| formula | symmetry | system | method | remark | result | observed |
|---|---|---|---|---|---|---|
| Mn2B | I4/mcm | - | DFT-PBEsol | - | a-axis lattice constant 5.010 Å; unit-cell parameter c 4.063 Å | a = 5.149, c = 4.209 Å (tetragonal) |
| tetragonal Mo3NbTa2 | P4/mmm, No. 123 | - | DFT (LDA) | - | mean density of states in a window of roughly ±0.4 eV centred on E_F 0.739 states/eV per atom | - |
| monoclinic CdC2O4 (cadmium oxalate) | P2_1/c, No. 14 | - | DFT (LDA) | - | theoretical max. energy gap near E_F 3.299 eV; theoretical energy gap between occupied and unoccupied states 3.299 eV | - |
| Ti3B4 | Immm | Fe substituting for Ti (12-fold site), 16.7% Fe | PBEsol+DMFT | - | maximum PM-phase persistent d-shell moment 1.014 μB; largest instantaneous d-shell magnetic moment 2.046 μB | - |
| tetragonal PaCl4 (protactinium tetrachloride) | I4_1/amd, No. 141 | (001) slab, 9.4 Å thick | DFT-HSE06 | - | theoretical bandgap 2.1 eV | - |
| triclinic Cu11CaSi | P-1, No. 2 | neutral Cu vacancy (next to 8 Cu and 2 Si), 26-atom simulation cell, with respect to the elemental phases | DFT-HSE06 | doubtful: it includes the strain energy of another functional's geometry | energy of formation 0.8 eV | - |
| monoclinic ReWS4 | Cm, No. 8 | 2D sheet, N = 2 layers | r2SCAN+D3(BJ) | - | cleavage energy E_cl 0.5 J/m2 | - |
| La5Ag2Sb | I4/mcm | Cu substituting for Ag, 1 in 8 | r2SCAN+D3(BJ)+SOC | - | mean density of states in a window of roughly ±0.4 eV centred on E_F 1.133 states/eV per atom | - |